Simulation summary

N1 O2 Zr5 [C2/c] was studied in hybrid DFT (HSE06), where its calculated band-gap energy equals 0.0 eV.
orthorhombic MgGeN2 [Pna21] was studied in DFT (r2SCAN), where its lowest E_f (antisite pair) equals 2.10 eV.
Within PET-MAD scaled to r2SCAN, in a cluster expansion on structures that the potential relaxed and DFT didn't, kesterite Ag2ZnGeS4 [I-4] (pair: Ag Zn) (remark: or higher) is found to have a complete disordering temperature (MLIP-based cluster expansion, scaled to DFT) of 4000 K.
P3 Sc4 Te1 [R-3m] was studied in r2SCAN+rVV10, where its volumetric mass density equals 4.13 g/cm3, its energy above the lowest-energy combination of other phases equals 17 meV/atom, its atomization energy per atom equals 5.42 eV per atom and its DOS(EF) equals 0.18 per eV per atom.
a (101)-oriented Cu2 In1 S1 Se2 surface [Cc] was studied in DFT (r2SCAN), where its surface energy σ equals 0.5 J m-2.
Within DFT (r2SCAN), the (001) surface of TaNbV2Ni2 [Amm2] (no spin) is found to have a surface energy σ of 2.8 J m-2.
The (20-21) surface of hexagonal K3Bi [P63/mmc] was studied in r2SCAN+rVV10 (remark: may be polar), where its surface energy σ equals 0.3 J m-2.
Ag1 Ga1 S5 Zn3 [P1] was studied in DFT (r2SCAN), where its volumetric mass density equals 4.36 g/cm3, its energy above the lowest-energy combination of other phases equals 13 meV/atom and its atomization energy per atom equals 3.30 eV per atom.